Calculated properties

When Ti2CS [P63/mmc] (r2SCAN structure) is calculated with LAK + Boltzmann transport with a constant mean free path (remark: the same calculation in r2SCAN missed its lab check), the apparent Hall density at T = 295 K based on the magnitude of the average RH is 0.380 ×10²² cm⁻³ and the Hall mobility at 295 K divided by the mean free path in nm is 5.76 cm2/V·s. When LuNi4B [P6/mmm] is calculated with RPBE + Boltzmann transport (remark: the same calculation in r2SCAN missed its lab check), the ρa(673 K), phonon-limited is 66.4 micro-ohm cm, the c-axis phonon-limited resistivity at 673 K is 26.7 micro-ohm cm and the ρph,avg at 673 K (average over directions) is 44.3 micro-ohm cm. We ran harmonic transition-state theory on RPBE//rev-vdW-DF2 on the reaction Al(CH3CH(CH2)CH3)2(CH2CHCH2)* → Al(CH3CH(CH2)CH3)(CH2CHCH2)* + CH3CH(CH2)CH3* on Al/Ni-terminated NiAl(110) (remark: the barrier may be far too high, as the path may not begin at the reactant's lowest pose; the reactant is unbound in this method, so this means little) and found that its log10 of the rate constant of the forward reaction in s⁻¹ at 200 °C is 7.4, its log10 of the rate constant of the forward reaction in s⁻¹ at 300 °C is 8.3 and its log10 of the rate constant of the forward reaction in s⁻¹ at 400 °C is 8.9. We ran ωB97X-D3(BJ) on the reactant complex of the gas-phase abstraction Ru(C2H5)Cp(CO)2 + Cl → Ru(C2H4)Cp(CO)2 + HCl (multiplicity: doublet) and found that its entropy relative to the separated reactants at 298 K and 1 bar is -115.2 J/(mol K), its ruthenium–chlorine interatomic distance for the additional bond joining the reactants is 2.71 Å, its Ru-Cl Mayer bond order (extra bond between the reactants) is 0.58, its Hirshfeld fragment charge (first reactant) is 0.35 e and its α minus β electron population on the first reactant's atoms is 0.74. When a Ga atom (bonded to 4 O at 1.84 to 1.89 Å) (the higher in coupling of 2 such) in In-Ga-O in the amorphous phase (In:Ga at. ratio 1:1) (defect-free, melt-quenched sample 4) is calculated with HSE06 on r2SCAN geometries (remark: such values missed their lab check; a learned potential made the glass), the ⁷¹Ga NMR quadrupolar coupling parameter C_Q is 14.9 MHz. We ran ωB97M-V/C-PCM//B3LYP-D4 with no outer waters and a literature proton hydration energy on H⁺ release from [Ga(C4H5O6)(H2O)5]²⁺ yielding [Ga(C4H4O6)(H2O)4]⁺ + H2O in water (ligand, in any protonation state: L-tartrate) (remark: the same calculation in ωB97M-V/SMD missed its lab check) and found that its ionisation constant pKa at 25 °C is -10.1. When wurtzite Al0.75Sc0.25N with La on 12.5% of the cation sites (stress-free, one quasi-random Al30Sc12La6N48 cell, uniform polarization reversal through the layered hexagonal structure) is calculated with r2SCAN (remark: the same calculation in r2SCAN+rVV10 missed its lab check; real films switch at far lower fields), the intrinsic coercive field from the maximum slope of the switching path, forward is 23.3 MV/cm and the intrinsic coercive field from the maximum slope of the switching path, backward is 26.7 MV/cm. We ran r2SCAN-D4//PBE0-D3(BJ) on the gas-phase reaction Mo(PhMe)2 → Mo(PhMe) + PhMe (remark: not checked against measurements) and found that its heat of reaction, ΔH, at 298 K is 354.2 kJ/mol. When the band of the twist of SiH2 bonded to Ge and Si (mixed with the rock of SiH3 bonded to Si; one mode per cell) at the reacting site after the step Si2H6(g) → Si2H5* + H* (at two bonded surface atoms (bare Ge and bare Ge)) on otherwise H-terminated Ge(110) (cell covering 1.4 square nanometres) is calculated with rev-vdW-DF2 (remark: the product may have lower forms), the wave number (harmonic) is 670 cm-1. When a N_i center in Ag [Fm-3m] is calculated with PBEsol + defect scattering theory, the specific residual resistivity (dilute limit) is 9.72 μΩ cm per at.%. When vacancy-compensated Mg-doped Pca2₁ Hf0.5Zr0.5O2, Mg on 9.38% of cation sites and vacancies on 4.69% of O sites (fully relaxed, single Zr15Hf14Mg3O61 SQS) is calculated with LDA (remark: not checked against measurements), the a is 5.142 Å, the b-axis lattice constant is 5.002 Å and the c-axis lattice parameter is 5.023 Å. We ran ωB97M-V/SMD//B3LYP-D4 on Si–O bond cleavage in Si(OSiH3)2(NH2)-OSiH3 (silicon oxynitride cluster model) by H2O in aqueous solution (3 additional explicit water molecules, pure water, associative mechanism) (remark: this method missed its lab check; the change with temperature is unreliable) and found that its maximum Gibbs energy rise from the reactants or any minimum to a later transition state at 80 °C is 95.4 kJ/mol, its log10 of the reaction rate per bond in 1/s from the Eyring equation for pure water at 80 °C is -1.2, its maximum Gibbs energy rise from the reactants or any minimum to a later transition state at 160 °C is 112.9 kJ/mol and its log10 of the reaction rate per bond in 1/s from the Eyring equation for pure water at 160 °C is -0.7. When the reaction [CH3S]* + HfCp(NMe2)3 → NMe2* + [CH3S]Hf(C5H5)(NMe2)2 (HfCp(NMe2)3 = (cyclopentadienyl)tris(dimethylamido)hafnium) at a full inhibitor layer of methanethiol (bound by MeSH + OH* → CH3S* + H2O; 3.3 per nm²) on a-HfO2 with an OH site density of 6.7 sites/nm² (surface cell area 1.19 nm², p = 10 Pa) is calculated with transition-state theory on r2SCAN+rVV10 (remark: not checked against measurements; from a constrained structure, not a true saddle; one patch of a glass that a learned potential made; the true top may be higher; with estimated vibrations), the Arrhenius Ea of the reaction from the adsorbed state at 250 °C is 0.58 eV, the log10 A (s⁻¹), reaction from the adsorbed state, 250 °C is 8.1, the log10 of the first-order rate constant for reaction of the adsorbed species, in s⁻¹, at 250 °C is 2.5, the log10(k_−1/s⁻¹) for the reverse step at 250 °C is 8.0 and the log10 γ (γ = reaction probability per collision) at 250 °C is -7.8. When an O_i center in InGaZnO4 [P2/m] (ordered-cation model, ground-state structure for each q) is calculated with HSE06 (remark: the supercell may bias an open shell's anisotropy; not checked against measurements), the lowest eigenvalue of the elastic dipole tensor in charge state +1, with the Fermi level at the VBM (positive for lattice expansion) is 6.4 eV, the intermediate principal value of the elastic dipole tensor (positive = expansive) for charge state +1, Fermi level at the VBM is 9.7 eV and the most positive principal value of the elastic dipole tensor for charge state +1, Fermi level pinned at the VBM (positive for an expansive defect) is 23.6 eV. When a H_i center in wurtzite GaN (q = 0, S = 1/2, approximately C_3v symmetry) is calculated with PBEsol on HSE06 geometries (remark: this charge is never the stable one), the total gallium spin population is 0.09 electrons, the total hydrogen spin population is 0.50 electrons and the total nitrogen spin population is 0.41 electrons. When the reaction TiCpCl* → TiCl* + (Cp)* on Si-terminated C49-TiSi2(021) (axes a < c < b) is calculated with harmonic transition-state theory on r2SCAN+rVV10//rev-vdW-DF2 (remark: the same calculation in rev-vdW-DF2 missed its lab check on barriers; the surface itself rearranges; the barrier may be far too high, as the path may not begin at the reactant's lowest pose; DFT didn't follow the whole path), the log10 of the rate constant of the forward reaction in s⁻¹ at 200 °C is -1.1, the log10 of the rate constant of the forward reaction in s⁻¹ at 300 °C is 1.5 and the log10 of the rate constant of the forward reaction in s⁻¹ at 400 °C is 3.4.